Computed values

Crystal  Space group  Method  Remark  Result
Ca₂F₂Li₂SeTe  P4mm, No. 99  DFT-PBEsol  doubtful  mh* (harmonic average over directions) 0.602 mₑ
BiLaNa₂Te₄  P2/m, No. 10  DFT-PBEsol  doubtful: two programs disagree under PBEsol  mh* (harmonic average over directions) 0.379 mₑ
AlInN₄Sc₂  Cm, No. 8  DFT-r2SCAN  -  mh* (harmonic average over directions) 0.571 mₑ
La₄N₂O₃  C2/m, No. 12  DFT-PBEsol  -  mh* (harmonic average over directions) 1.286 mₑ; G_Hill 37.20 GPa; modulus of elasticity (Hill average) 98.44 GPa; polycrystalline Poisson's ratio ν (Hill average) 0.323; longitudinal wave velocity of the polycrystalline aggregate 4.793 km s⁻¹
AgCsLi₂S₄Sn₂  Cm, No. 8  DFT-HSE06  doubtful  mh* (harmonic average over directions) 1.400 mₑ
Mg₂S₃TeZn₂  Cm, No. 8  DFT-r2SCAN  doubtful  mh* (harmonic average over directions) 0.480 mₑ
InGaAl2Sb4  P-4m2  DFT-r2SCAN  -  mh* (harmonic average over directions) 0.131 mₑ
Ga₄GeSi₃Te₄  Cm, No. 8  r2SCAN+rVV10  -  mh* (harmonic average over directions) 0.233 mₑ; highest phonon frequency at q = 0 for the cell used in the calculation 448.2 cm^-1; mixing energy relative to GaGeTe and GaSiTe in the R-3m structure 0.634 meV/atom
O₆PbSr₂Zr  Pm, No. 6  DFT-HSE06  doubtful  mh* (harmonic average over directions) 1.849 mₑ
Cd₂CsP₂Rb  P4mm, No. 99  rev-vdW-DF2  -  mh* (harmonic average over directions) 0.470 mₑ
La₂O₆PbSn  R3, No. 146  DFT-PBEsol  -  mh* (harmonic average over directions) 2.112 mₑ; G_Hill 34.47 GPa; modulus of elasticity (Hill average) 92.38 GPa; single-crystal elastic constant C11 197.5 GPa; single-crystal elastic constant C12 120.5 GPa
CdNaP  P6₃/mmc, No. 194  vdW-DF3-opt1  doubtful: the gap is so narrow that the bands may be inverted  mh* (harmonic average over directions) 0.055 mₑ
Ag2Hg4B2Se3S5  P1  DFT-PBEsol  -  mh* (harmonic average over directions) 0.170 mₑ; G_Hill 21.31 GPa; modulus of elasticity (Hill average) 57.77 GPa; highest phonon frequency at q = 0 for the cell used in the calculation 653.6 cm^-1; mixing energy relative to AgHg₂BS₄ and AgHg₂BSe₄ in the Pmn21 structure -5.191 meV/atom; polycrystalline Poisson's ratio ν (Hill average) 0.355
Ag2MnZrSe4  Fmm2  DFT-r2SCAN  -  mh* (harmonic average over directions) 0.892 mₑ; G_Hill 8.65 GPa; modulus of elasticity (Hill average) 24.55 GPa; highest phonon frequency at q = 0 for the cell used in the calculation 262.5 cm^-1; largest local magnetic moment (spin contribution) 4.416 μ_B; polycrystalline Poisson's ratio ν (Hill average) 0.420
Li2MgZnN2  R3m  DFT-PBEsol  -  mh* (harmonic average over directions) 0.462 mₑ; G_Hill 86.72 GPa; modulus of elasticity (Hill average) 206.7 GPa; single-crystal elastic constant C11 223.6 GPa; single-crystal elastic constant C12 49.43 GPa
HgMg₄O₆Zn  C2/m, No. 12  DFT-r2SCAN  doubtful  mh* (harmonic average over directions) 1.335 mₑ
ScY2LuO6  P3m1  DFT-PBEsol  -  mh* (harmonic average over directions) 0.916 mₑ; G_Hill 34.76 GPa; modulus of elasticity (Hill average) 97.09 GPa; single-crystal elastic constant C11 259.9 GPa; single-crystal elastic constant C12 161.4 GPa
LuO₃Sc  P-6m2, No. 187  DFT-r2SCAN  -  mh* (harmonic average over directions) 1.998 mₑ
MgCd2Zn2Te5  Imm2  DFT (LDA)  -  mh* (harmonic average over directions) 0.203 mₑ
CaSiAs2  I-42d  DFT-r2SCAN  -  mh* (harmonic average over directions) 0.320 mₑ
GeMoO₈Sc₂  I-4, No. 82  mTASK  doubtful  mh* (harmonic average over directions) 3.050 mₑ
InK₂O₄Y  P2/m, No. 10  DFT-r2SCAN  doubtful  mh* (harmonic average over directions) 1.344 mₑ
GeO₆SSr  P312, No. 149  DFT-r2SCAN  doubtful  mh* (harmonic average over directions) 4.868 mₑ
Sr2ScSbO6  R-3  N12  -  mh* (harmonic average over directions) 2.417 mₑ